PtAl4 in R-3m by DFT (PBEsol) → DOS near EF (about ±0.2 eV) 0.390 states/eV per atom, direction-averaged Drude plasma frequency 7.768 eV, free-carrier plasma energy in the ab plane 7.583 eV, intraband plasma frequency ωp (E ∥ c) 8.126 eV, product of resistivity and electron mean free path, averaged over directions 8.657 10⁻¹⁶ Ω m², ρλ figure of merit for basal-plane transport 9.326 10⁻¹⁶ Ω m²
HfAg2In in P2/m by vdW-DF → DOS near EF (about ±0.2 eV) 0.492 states/eV per atom, mean Fermi speed 5.233 10⁵ m/s